First-principles data

[GGA-PBEsol] LaAlSi (P-6m2), on the lattice of SrAlSi: calculated energy gap = 0.00 eV
[GW (G0W0 from PBE)] B3 zinc(II) oxide, +2% biaxial strain in the (111) plane: calculated energy gap = 1.67 eV; vs measured: unstrained ZnO (zinc blende, F-43m): band gap 3.27 eV
[LDA] MoRu2Al (Fm-3m): K0 = 279 GPa
[PET-OMat-S (machine-learned potential)] AlB2N3 (I-4m2), +1% biaxial strain in the (100) plane: energy relative to the unstrained structure = 3.283 meV per atom, average in-plane stress (tensile positive) = 7.121 GPa
[GGA-PBEsol] PdIn (Pm-3m): K0 = 137 GPa
[vdW-DF-C09] SrGaGeH (P3m1): volume per atom = 18.9 Å^3/atom
[GGA-PBEsol] GaBP2 (P3m1), +2% biaxial strain in the (0001) plane: out-of-plane strain ε⊥ for the (0001) orientation = -0.519 %
[PET-MAD-S 1.6 (machine-learned potential)] ZrTiHf2N4 (I-4m2): lowest optical-branch frequency at the BZ center (negative for an imaginary mode) = 126.8 1/cm